HSE06+D3(BJ)//r²SCAN+rVV10 predicts that a 2-atom W cluster on Si(100)-(2×1), with one H on each dimer atom (lowest form found, including any reaction with the surface) (remark: the same calculation in r2SCAN+rVV10 missed its lab check; an atom lies within the surface; includes the cost of raising sunken adatoms to the surface; it reacts with the surface, and a lower structure may well be missing) has a −E_form per atom of the adsorbed cluster, relative to isolated adatoms (positive = stable) of 0.25 eV.
r²SCAN+rVV10 gives Au_5 supported on β-Si3N4 (10-10) with 4.5 NH2 per nm² and 4.5 NH per nm² (lowest-energy structure found, unreacted with the surface) (remark: this method missed its lab check; may include a change of the surface itself) a −E_form per atom of the adsorbed cluster, relative to isolated adatoms (positive = stable) of 1.25 eV and an adatom detachment energy (one atom, final state an isolated adatom) of 0.84 eV.
DFT (PBEsol) predicts that a cluster of 6 Mn atoms on the clean Ta termination of θ-TaN(0001) (lowest-energy structure found, unreacted with the surface) (remark: the same calculation in r2SCAN+rVV10 missed its lab check; a larger cell may hold a lower, longer shape) has a −E_form per atom of the adsorbed cluster, relative to isolated adatoms (positive = stable) of 0.43 eV, an adatom detachment energy (one atom, final state an isolated adatom) of 0.63 eV, an average energy per atom needed to remove all atoms of the cluster from the surface to vacuum as free atoms of 4.19 eV, a binding energy relative to separate adsorbed clusters of 4 and 2 atoms (positive if bound) of 0.89 eV and a binding energy relative to separate adsorbed clusters of 3 and 3 atoms (positive if bound) of 0.68 eV.
r²SCAN+rVV10 predicts that Zn_4 cluster on TiN(111) with NH at 100% of the next-layer N sites (lowest-energy structure found, unreacted with the surface) (remark: this method missed its lab check; an idealized termination) has a −E_form per atom of the adsorbed cluster, relative to isolated adatoms (positive = stable) of 0.38 eV, an excess energy per atom relative to the bulk metal of 1.09 eV and an average energy per atom needed to remove all atoms of the cluster from the surface to vacuum as free atoms of 0.59 eV.
rev-vdW-DF2 gives the Al_n cluster (n = 6) on silylated α-cristobalite SiO2(101) (OSiMe3 coverage 2.4 nm⁻², OH coverage 2.4 nm⁻²) (lowest-energy structure found, unreacted with the surface) (remark: the same calculation in r2SCAN+rVV10 missed its lab check; may include a change of the surface itself; an atom lies within the surface; includes the cost of raising sunken adatoms to the surface; rests on an intact structure that is metastable against reacting with the surface) a −E_form per atom of the adsorbed cluster, relative to isolated adatoms (positive = stable) of 1.19 eV and an adatom detachment energy (one atom, final state an isolated adatom) of 1.83 eV.